Simulation summary

crystal, space group, theory, formation energy from the elements [eV/atom], measured
rhombohedral Sr6CdHf(BO3)6, R-3, DFT (r2SCAN), -3.00, -
monoclinic Hf2Ta3Ga4, P2_1/c, DFT (r2SCAN), -0.47, -
orthorhombic ScRuIrGa, Pmmm, DFT (r2SCAN), -0.72, -
tetragonal YZn11, I4_1/amd, DFT (r2SCAN), -0.23, -
tetragonal RhZn2, I4_1/amd, DFT (r2SCAN), -0.40, -
trigonal BaSrCu2P2, P-3m1, DFT (r2SCAN), -0.92, -
monoclinic Y2Ni3Ge2, C2/m, DFT (r2SCAN), -0.62, -
rhombohedral Sr14Al8Ge3, R-3, DFT (r2SCAN), -0.41, -
CuFeCrO4, P4122, r²SCAN+U, -1.66, -
monoclinic PdC10N2H10Cl4, C2/m, r²SCAN+rVV10, -0.24, -
cubic Ag2CrO4, Fd-3m, DFT (r2SCAN), -1.17, "Ag2CrO4 (Pnma): formation enthalpy = -712 kJ/mol, or -1.05 eV/atom (298 K)"
orthorhombic La3Ni3Zn, Cmcm, DFT (r2SCAN), -0.30, -
orthorhombic Ba2NiAu, Amm2, DFT (r2SCAN), -0.31, -
UCuP2, I4/mmm, DFT (r2SCAN), -0.80, -
orthorhombic TaNb3Mo4, Pmmm, DFT (r2SCAN), -0.15, -
monoclinic CeHg2In3Br6, C2/m, r²SCAN+U, -1.08, -
monoclinic CsCoS2, C2/m, r²SCAN+rVV10, -0.86, -
monoclinic KTaVO5, C2/c, r²SCAN+U, -2.75, -
Ti3SnO, Cmcm, DFT (r2SCAN), -1.31, -
rhombohedral SrSnB2S6, R-3, DFT (r2SCAN), -0.83, -
C8H24Cl2N4, P21/c, r²SCAN+rVV10, -0.30, -
monoclinic Li2DyErS4, P2/m, DFT (r2SCAN), -2.13, -
monoclinic Au4GaAl, P2_1/c, DFT (r2SCAN), -0.18, -
rhombohedral Ca2MnIr3, R-3m, DFT (r2SCAN), -0.50, -
monoclinic BaMgSiSe4, P2_1/m, r²SCAN+rVV10, -1.32, -
trigonal Eu2SeBr2, P-3m1, r²SCAN+rVV10, -2.29, -
Ti2AgN, R-3m, DFT (r2SCAN), -1.02, -
CoIn2, P-1, DFT (r2SCAN), 0.04, -
tetragonal Au4Si, I-42m, DFT (r2SCAN), -0.02, -
tetragonal CoAl2, I4/mmm, DFT (r2SCAN), -0.39, -
rhombohedral Gd2AuAl6Si4, R-3m, DFT (r2SCAN), -0.43, -
monoclinic Cu2NiO4, C2/c, r²SCAN+U, -0.68, -